Calculated properties

| Compound | Space group | Case | Theory | Remark | Result |
|---|---|---|---|---|---|
| orthorhombic Al$_{9}$TaTi$_{2}$ | Fmmm | neutral Al monovacancy (site 2 of 4), 36-atom cell | PBEsol | - | density of states N(E) averaged over approximately E$_{F}$ ± 0.4 eV 0.463 states/eV per atom |
| orthorhombic AuGaSnZr | Pmmm | - | HSE06 | - | density of states N(E) averaged over approximately E$_{F}$ ± 0.4 eV 0.364 states/eV per atom |
| tetragonal NTiV$_{2}$ | P4/nmm | Zr substitutional on Ti, 1 in 8 | HSE06 | - | density of states N(E) averaged over approximately E$_{F}$ ± 0.4 eV 0.543 states/eV per atom |
| tetragonal ordered ZrPdCuGa$_{0.5}$Al$_{0.5}$ | P$\bar{4}$m2 | neutral Cu monovacancy, 32-atom cell | r²SCAN | - | density of states N(E) averaged over approximately E$_{F}$ ± 0.4 eV 0.436 states/eV per atom |
| orthorhombic AgCo$_{3}$Nb$_{2}$ | Ama2 | neutral Nb-on-Ag antisite defect, 36-atom cell | HSE06 | - | density of states N(E) averaged over approximately E$_{F}$ ± 0.4 eV 0.574 states/eV per atom; degree of spin polarisation around E$_{F}$ 6.98 %; cell spin magnetic moment 34.04 μ_B; maximum atom-resolved spin moment 2.045 μ_B |
| cubic CoPt$_{7}$ | Fm$\bar{3}$m | Ir substitutional on Co, 1 in 4 | HSE06 | - | density of states N(E) averaged over approximately E$_{F}$ ± 0.4 eV 0.571 states/eV per atom; degree of spin polarisation around E$_{F}$ -33.48 %; maximum atom-resolved spin moment 2.525 μ_B |
| D022 vanadium trialuminide | - | Cd substitutional on vanadium, 1 in 9 | PBEsol | - | density of states N(E) averaged over approximately E$_{F}$ ± 0.4 eV 0.394 states/eV per atom |
| LaRu2Si2N | I4/mmm | Ge substituting for Si, 25% Ge | r²SCAN | - | density of states N(E) averaged over approximately E$_{F}$ ± 0.4 eV 0.354 states/eV per atom |
| monoclinic In$_{5}$Rh$_{2}$ | C2/m | neutral In monovacancy (12-fold site), 28-atom cell | HSE06 | - | density of states N(E) averaged over approximately E$_{F}$ ± 0.4 eV 0.241 states/eV per atom |
| hexagonal As$_{2}$CuPdSr$_{2}$ | P$\bar{6}$m2 | - | r2SCAN+rVV10 | doubtful | density of states N(E) averaged over approximately E$_{F}$ ± 0.4 eV 0.259 states/eV per atom |
| cubic ordered Hf$_{0.25}$Zr$_{0.75}$CoNiIn | P$\bar{4}$3m | - | PBEsol | - | density of states N(E) averaged over approximately E$_{F}$ ± 0.4 eV 0.812 states/eV per atom; degree of spin polarisation around E$_{F}$ -9.52 %; maximum atom-resolved spin moment 0.590 μ_B; ΔH$_{mix}$ relative to HfCoNiIn (F$\bar{4}$3m) and ZrCoNiIn (F$\bar{4}$3m) 0.128 meV atom⁻¹ |
| monoclinic Al$_{6}$CuNi$_{3}$Pt$_{2}$ | Cm | - | SG4 | - | density of states N(E) averaged over approximately E$_{F}$ ± 0.4 eV 0.314 states/eV per atom |
| rhombohedral Au$_{2}$InSbSn$_{2}$ | R3m | - | PBEsol | - | density of states N(E) averaged over approximately E$_{F}$ ± 0.4 eV 0.410 states/eV per atom |
| fcc plutonium dihydride | - | neutral C interstitial defect, 24-atom cell | HISS | not the ground state | density of states N(E) averaged over approximately E$_{F}$ ± 0.4 eV 0.489 states/eV per atom; degree of spin polarisation around E$_{F}$ 84.53 %; cell spin magnetic moment 42.86 μ_B; maximum atom-resolved spin moment 4.359 μ_B |
| monoclinic Ag$_{10}$In$_{3}$Sb$_{2}$Sn | Pm | neutral O interstitial defect, 32-atom cell | r²SCAN | - | density of states N(E) averaged over approximately E$_{F}$ ± 0.4 eV 0.285 states/eV per atom |
| tetragonal FeHf$_{3}$Pt$_{12}$ | P4/mmm | - | PBEsol | - | density of states N(E) averaged over approximately E$_{F}$ ± 0.4 eV 0.503 states/eV per atom; degree of spin polarisation around E$_{F}$ -29.20 %; maximum atom-resolved spin moment 3.472 μ_B |
| monoclinic C$_{7}$Ta$_{6}$W | C2/m | neutral W monovacancy, 56-atom cell | r²SCAN | - | density of states N(E) averaged over approximately E$_{F}$ ± 0.4 eV 0.291 states/eV per atom |
| tetragonal Co$_{5}$Pd$_{2}$Pt$_{3}$ | P4/mmm | Au substitutional on Co (next to 4 Co, 4 Pd and 4 Pt), 20% Au | HSEsol | - | density of states N(E) averaged over approximately E$_{F}$ ± 0.4 eV 0.394 states/eV per atom; degree of spin polarisation around E$_{F}$ -43.06 %; cell spin magnetic moment 10.38 μ_B; maximum atom-resolved spin moment 2.442 μ_B |
| tetragonal As$_{2}$FeRhSr | I$\bar{4}$m2 | Sn substitutional on As, 25% Sn | r²SCAN | - | density of states N(E) averaged over approximately E$_{F}$ ± 0.4 eV 0.486 states/eV per atom |
| Sr3PdGa3 | P-1 | - | HSE06 | - | density of states N(E) averaged over approximately E$_{F}$ ± 0.4 eV 0.564 states/eV per atom |
| tetragonal MgPd$_{12}$Sc$_{3}$ | P4/mmm | neutral Mg-on-Pd antisite defect (site 1 of 5), 32-atom cell | SOGGA | - | density of states N(E) averaged over approximately E$_{F}$ ± 0.4 eV 0.665 states/eV per atom |
| hexagonal CN$_{2}$Nb$_{2}$W | P$\bar{6}$m2 | S substitutional on N, 1 in 8 | HSE06 | - | density of states N(E) averaged over approximately E$_{F}$ ± 0.4 eV 0.168 states/eV per atom |
| monoclinic ordered Zr$_{0.5}$Ti$_{0.5}$Te$_{2}$ | P2/m | neutral N interstitial defect, 48-atom cell | HSE06+D3(BJ) | - | density of states N(E) averaged over approximately E$_{F}$ ± 0.4 eV 0.168 states/eV per atom |
| hexagonal DyRu3B2 | No. 191 | - | r²SCAN | - | density of states N(E) averaged over approximately E$_{F}$ ± 0.4 eV 0.755 states/eV per atom; degree of spin polarisation around E$_{F}$ -6.46 %; maximum atom-resolved spin moment 4.992 μ_B |
| Sr2TiOsO6 | Fm-3m | F substituting for O, 1 in 18 | PBEsol | - | density of states N(E) averaged over approximately E$_{F}$ ± 0.4 eV 0.425 states/eV per atom |
| trigonal AsGa$_{3}$N$_{2}$ | P3m1 | - | SOGGA | - | density of states N(E) averaged over approximately E$_{F}$ ± 0.4 eV 0.114 states/eV per atom |
| inverse Heusler CoMn$_{2}$Sb | - | neutral Sb monovacancy, 32-atom cell | optPBE-vdW | - | density of states N(E) averaged over approximately E$_{F}$ ± 0.4 eV 1.016 states/eV per atom; degree of spin polarisation around E$_{F}$ 7.54 %; maximum atom-resolved spin moment 3.501 μ_B |
| orthorhombic In$_{2}$RhS$_{4}$ | Imma | - | HSE06 | - | density of states N(E) averaged over approximately E$_{F}$ ± 0.4 eV 0.218 states/eV per atom |
| rhombohedral C$_{2}$N$_{2}$NbTi$_{3}$ | R3m | Si substitutional on C (next to 6 Ti), 1 in 8 | r²SCAN | - | density of states N(E) averaged over approximately E$_{F}$ ± 0.4 eV 0.366 states/eV per atom |
| monoclinic O$_{5}$Ru$_{2}$ | C2/c | Cl substitutional on O (site 3 of 3), 1 in 20 | HSE12 | - | density of states N(E) averaged over approximately E$_{F}$ ± 0.4 eV 0.187 states/eV per atom |
| antiperovskite AlLa$_{3}$N | - | Ge substitutional on Al, 1 in 8 | r2SCAN+SOC | - | density of states N(E) averaged over approximately E$_{F}$ ± 0.4 eV 0.505 states/eV per atom |
| trigonal Co$_{8}$Ir$_{3}$Rh$_{5}$ | P3m1 | - | HSE06 | doubtful: the cell isn't fully relaxed | density of states N(E) averaged over approximately E$_{F}$ ± 0.4 eV 0.524 states/eV per atom; degree of spin polarisation around E$_{F}$ -14.83 %; maximum atom-resolved spin moment 2.378 μ_B |